{"formula": "bare tetragonal SrTiO3(001), SrO-ended", "case": "etch step CF3I(g) → CF3 (on 1 O and 2 Sr) + I (on 2 Sr), with the surface's Ti-O, Sr-O and Sr-O parted (CF3I breaking its C-I bond), 1.21 nm² cell", "xc": "rev-vdW-DF2//r²SCAN+rVV10", "remark": "not checked against measurements", "activation barrier (from the adsorbed state) [eV]": 1.65, "transition-state energy (relative to the separated reactants) [eV]": 0.77, "reverse barrier [eV]": 4.09}
{"formula": "CuAu-I ordered In0.5Ga0.5As", "case": "chromium at the gallium position, total magnetic moment 3 μB for q = 0 and 4 μB for q = -1", "xc": "HISS", "remark": "such barriers missed their lab check, and real ones can be far lower", "classical capture barrier from the configuration-coordinate curves (electron capture at charge 0) [eV]": 0.49}
{"formula": "gas-phase insertion pathway from TiBr4 + GeH2 to Ti(GeH2Br)Br3", "xc": "transition-state theory with Eckart tunneling on PW6B95-D3(BJ)//ωB97X-D3(BJ)", "remark": "the same calculation in ωB97M-V missed its lab check on rates; overstated, as the saddle lies below the reactants; may be far slower at low pressure", "log10 of the rate constant in cm³ molecule⁻¹ s⁻¹ (100 °C, high-pressure limit)": -9.7, "log10 of the rate constant in cm³ molecule⁻¹ s⁻¹ (200 °C, high-pressure limit)": -10.1, "log10 of the rate constant in cm³ molecule⁻¹ s⁻¹ (300 °C, high-pressure limit)": -10.5, "log10 of the rate constant in cm³ molecule⁻¹ s⁻¹ (400 °C, high-pressure limit)": -10.9}
{"formula": "acetic acid adsorbed on amorphous Ta2O5 with 4.7 OH per nm²", "case": "molecular adsorption, coverage 0.79 nm⁻²", "xc": "r²SCAN+rVV10", "remark": "not checked against measurements; one small patch, and a learned potential made the glass; the surface is metastable, as it has a lower form; at best metastable, as a reacted form is lower in r2SCAN+rVV10", "adsorption energy (negative if bound) [eV]": -1.30}